Computed values

formula & symmetry & theory & result \\
\hline
BaB$_{2}$S & P4/nmm & r2SCAN+rVV10 & magnetic moment per atom 0.00 μ_B/atom \\
ordered Cd$_{0.2}$Zn$_{0.8}$S & P3m1 & r2SCAN+rVV10 & volume 20.4 A^3/atom \\